Compound  Space group  Theory  Modulus of rigidity (G) [GPa]  Elastic modulus [GPa]
intermetallic V2W  I4/mmm, #139  DFT-r2SCAN  31  88
intermetallic Y5AgAlBi  Fmmm, #69  DFT-r2SCAN  30  76
LiRe2Al  F-43m  DFT-r2SCAN  100  260
EuCuSnGe24Si32P5  P1, #1  DFT-r2SCAN  55  134
zirconium antimonide (Zr2Sb)  I4/mmm, #139  DFT-r2SCAN  36  98
gallium titanium nitride (Ga2Ti5N3)  R-3m, #166  DFT-r2SCAN  123  301
Pd4In3GaSb4  P-43m  DFT-r2SCAN  23  64
cesium magnesium cadmium telluride (Cs2MgCd2Te4)  Ibam, #72  r2SCAN+rVV10  11  27
NdFeSi  P4/nmm  r2SCAN+rVV10  40  103
niobium palladium telluride (Nb11Pd9Te4)  C2/m, #12  DFT-r2SCAN  27  67
magnesium zinc beryllium telluride (Mg2ZnBeTe4)  I-4, #82  r2SCAN+rVV10  20  53
Ca3TiO5  P4/mmm  DFT-r2SCAN  83  209
intermetallic Fe2Co2Al7  C2/m, #12  DFT-r2SCAN  90  222
silver telluride (AgTe)  P-42_1m, #113  r2SCAN+D4  11  30
strontium bismuth nickel oxide (Sr2BiNiO6)  P2_1/c, #14  DFT-r2SCAN  50  134
cesium barium nickel telluride (Cs8BaNi5Te10)  Cm, #8  r2SCAN+rVV10  10  27